Calculated properties

r²SCAN predicts that Au₂Mg₃Sr₂ in C2/m, no. 12 has a states at the Fermi level of 0.46 per eV per atom.
r2SCAN shifted to the HSE06 gap predicts that Li2Tl2ThS4 in C2/m has a refractive index at long wavelengths of 2.52, an electronic permittivity of 6.33, a refractive index at 589 nm of 2.72, a birefringence at long wavelengths of 0.107, a birefringence at 589 nm of 0.152 and a Abbe number of 9.5.
r2SCAN + spin-orbit coupling gives InSr₂NaBr₆ in R3, no. 146 a valence spin splitting of 13 meV, a valence spin splitting coefficient α of 0.06 eV Å, a conduction spin splitting of 0.00 meV and a conduction spin splitting coefficient α of 0.07 eV Å.
r²SCAN gives Mn₃Mo₁₃ in Amm2, no. 38 a plasma frequency of 3.33 eV, a rms Fermi velocity of 3.13 ×10⁵ m/s, a resistivity times mean free path of 16.1 ×10⁻¹⁶ Ω m², a lowest plasma frequency of 3.16 eV, a highest plasma frequency of 3.46 eV and a resistivity times mean free path along best axis of 15.0 ×10⁻¹⁶ Ω m².
r2SCAN+rVV10 gives Hg₃Te₂I₂ in C2/c, no. 15 a mean Bader basin volume (Hg) of 27.2 Å³, a mean Bader basin volume (Te) of 37.1 Å³ and a mean Bader basin volume (I) of 45.3 Å³.
r²SCAN gives V₄TaHf in F4̄3m, no. 216 a theoretical band gap with spin-orbit coupling of 0.00 eV.
r2SCAN+rVV10 predicts that SnTmKCl₆ in P312, no. 149 has an electrons per atom (filled shells, Cl 3p) of 5.5 and a band centre from the valence band top (filled shells, Cl 3p) of -2.45 eV.
r²SCAN predicts that BaCu2HfS4 in I222 has a quadrupole coupling size (Cu) of 47.4 MHz, a highest NQR line (Cu) of 23.7 MHz, a field gradient Vzz (Hf) of -8.00 ×10²¹ V/m², a field gradient's asymmetry (Hf) of 0.08, a quadrupole coupling size (Hf) of 652 MHz and a highest NQR line (Hf) of 140 MHz.
HSE06 gives CoNiCa₂O₆ in I4/m, no. 87 a sizes of the largest moments within atomic spheres (Co) of 2.42 μB, a sizes of the largest moments within atomic spheres (Ni) of 0.89 μB and a sizes of the largest moments within atomic spheres (O) of 0.15 μB.
r²SCAN predicts that K₅Rb₃H₈ in R3̄m, no. 166 has an electron mass (in the ab plane) of 0.54 m_e and an electron mass (along c) of 0.58 m_e.
r2SCAN+U gives CrMgBi₂O₆ in P1̄, no. 2 a log moment slope with log volume of 0.61 and a hydrostatic bulk modulus of 140 GPa.
r2SCAN+rVV10 gives PCl₃ in Pnma, no. 62 an elastic constant (C44) of 5.4 GPa, an elastic constant (C55) of 3.0 GPa and an elastic constant (C66) of 5.1 GPa.
r2SCAN+U+rVV10 gives GeV₂I₆ in C2/m, no. 12 a quadrupole coupling size (V) of 0.386 MHz and a highest NQR line (V) of 0.083 MHz.
r²SCAN gives Hf6TiIn in P4/mmm a unscreened plasma energy of free electrons of 2.70 eV, a least unscreened plasma energy over polarisations of 2.41 eV, a lowest plasmon of 17.20 eV, a plasmonic quality −ε1/ε2 at 633 nm of 0.22, a sunlight absorbed by an opaque piece of 39 % and a daylight through a 10 nm film of 22 %.
HSE06 gives NpLiRbBr₆ in P3̄1c, no. 163 a theoretical band gap of 3.25 eV.
HSE06 predicts that RbK3(O2)4 in I4/mmm has a theoretical least direct gap of 2.16 eV.
r²SCAN gives In₃Hf₂Mg₃ in Pmmm, no. 47 an elastic constant (C11) of 138 GPa, an elastic constant (C12) of 42.8 GPa, an elastic constant (C13) of 55.1 GPa, an elastic constant (C22) of 135 GPa, an elastic constant (C23) of 46.3 GPa and an elastic constant (C33) of 141 GPa.
r²SCAN predicts that Y4O(NO3)(OH)9 in P21 has an elastic constant (C44) of 34.1 GPa, an elastic constant (C55) of 37.8 GPa, an elastic constant (C66) of 37.2 GPa, an elastic constant (C15) of 0.7 GPa, an elastic constant (C25) of 2.0 GPa and an elastic constant (C35) of 3.1 GPa.
r2SCAN+rVV10 predicts that Zr₆Ba₂BCl₁₇ in I4/m, no. 87 has a quadrupole coupling size (B) of 0.050 MHz and a highest NQR line (B) of 0.025 MHz.
r²SCAN gives Cr₄InAgS₈ in F4̄3m, no. 216 a mean Bader basin volume (Ag) of 21.3 Å³, a mean Bader basin volume (In) of 18.8 Å³, a mean Bader basin volume (Cr) of 9.9 Å³ and a mean Bader basin volume (S) of 23.6 Å³.
r²SCAN gives InCuLa₂ in P4/mmm, no. 123 a bulk modulus of 52 GPa.
HSE06 predicts that Sn₂Tl₂RbCl₇ in Imm2, no. 44 has a theoretical band gap of 2.86 eV.
r2SCAN+U predicts that Co₃BiRb₂F₁₂ in C2/m, no. 12 has a formation energy of -2.52 eV/atom.
r²SCAN gives Pt₆MnCr in P4/mmm, no. 123 a states at the Fermi level per eV per atom of its element (Cr 3d) of 2.38, a states at the Fermi level per eV per atom of its element (Mn 3d) of 0.22 and a states at the Fermi level per eV per atom of its element (Pt 5d) of 0.99.